Calculated properties

## monoclinic Sc2InAlGa2N6 (space group #6)
PBEsol results
average electron effective mass: 0.28 m₀

## triclinic HfZrTaNb5S12 (space group #1)
TPSS results
remark: doubtful
hole conductivity effective mass (directional harmonic mean): 4.808 m₀